Q: What does HISS+SOC give for BaCa2Mg (P4/mmm)?
A: The V/N is 43.7 Å³/atom.

Q: What does r2SCAN+rVV10 give for PtSnS2TeSe (C2/m) (remark: doubtful: it includes the strain energy of another functional's geometry)?
A: The ΔEf is -0.47 eV/atom.